{"formula": "chlorine-passivated silicon (110) surface", "case": "reaction H2(g) + Cl* → H* + HCl(g) (exchange with a surface group; the two bonds swap partners) at a surface Si atom, surface cell area 1.25 nm²", "xc": "r2SCAN+rVV10", "remark": "not checked against measurements; a higher saddle may lie on the way; includes the strain of a crowded layer", "activation barrier (from the adsorbed state) [eV]": 1.86, "transition-state energy (relative to the separated reactants) [eV]": 1.83, "reverse barrier (from the adsorbed products) [eV]": 1.71}
{"formula": "unpassivated, adsorbate-free Si(001) surface, 2×1", "case": "reaction SiH3Cl(g) → SiH2Cl* + H* (dissociative adsorption; SiH2Cl goes to the Ge atom and H to the Si atom) at neighbouring atoms of two dimers in one row (bare Si and bare Ge), surface cell area 2.36 nm²", "xc": "HSE06-D3(BJ)//r2SCAN+rVV10", "remark": "r2SCAN+rVV10 missed its lab check on barriers; a state with two lone dangling bonds may have a lower, spin-polarized form", "activation barrier (from the adsorbed state) [eV]": 0.56, "transition-state energy (relative to the separated reactants) [eV]": -0.05, "reverse barrier [eV]": 1.82, "overall barrier (largest rise from any state to a later one) [eV]": 0.56}
{"formula": "otherwise hydrogen-covered GaN(0001) surface", "case": "reaction NH2* + H* → NH3(g) (recombinative desorption) at two neighbouring top atoms (In-NH2 and Ga-H), three out of four top-layer atoms carry H, 1.05 nm² simulation cell", "xc": "rev-vdW-DF2//r2SCAN+rVV10", "remark": "r2SCAN+rVV10 missed its lab check on barriers; the surface rearranged as it relaxed", "activation barrier [eV]": 1.83, "reverse barrier (from the adsorbed products) [eV]": 1.74, "overall barrier (largest rise from any state to a later one, desorption included) [eV]": 1.83}
{"formula": "low-cristobalite SiO2(101) with 4.9 single silanol groups per square nanometre", "case": "reaction O-MoOCl3* + H2O → O-MoOCl2(OH)* + HCl (co-reactant's ligand exchange; following O-H* + MoOCl4 → O-MoOCl3* + HCl; the grafted Mo is bonded to one O of the surface), surface cell area 1.63 nm²", "xc": "HSE06-D3(BJ)//r2SCAN+rVV10", "remark": "r2SCAN+rVV10 missed its lab check on barriers", "activation barrier (from the adsorbed state) [eV]": 0.68, "transition-state energy (relative to the separated reactants) [eV]": -0.18, "reverse barrier (from the adsorbed products) [eV]": 0.05, "overall barrier (largest rise from any state to a later one, desorption included) [eV]": 1.16}
{"formula": "clean ruthenium (0001) surface", "case": "reaction SiMe2(nBu)(NMe2) → C8H20NSi* + H* (by C-H scission; SiMe2(nBu)(NMe2) = butyl(dimethylamino)dimethylsilane), 1.01 nm² surface unit cell", "xc": "optB88-vdW//r2SCAN+rVV10", "remark": "r2SCAN+rVV10 missed its lab check on barriers; crowded by its periodic images", "activation barrier (from the adsorbed state) [eV]": 0.45, "transition-state energy (relative to the separated reactants) [eV]": -1.07}
{"formula": "β-Si3N4(0001) bearing 6.0 NH2 groups and 6.0 NH groups per nm²", "case": "reaction N-H* + SiMe2(NMe2)2 → N-SiMe2(NMe2)* + HNMe2 (first ligand exchange), surface cell area 1.50 nm²", "xc": "ωB97M-V//r2SCAN+rVV10 with a CCSD(T) cluster correction", "remark": "r2SCAN+rVV10 missed its lab check on barriers", "activation barrier (from the adsorbed state) [eV]": 1.76, "transition-state energy (relative to the separated reactants) [eV]": 1.11, "reverse barrier (from the adsorbed products) [eV]": 1.92, "overall barrier (largest rise from any state to a later one, desorption included) [eV]": 1.76}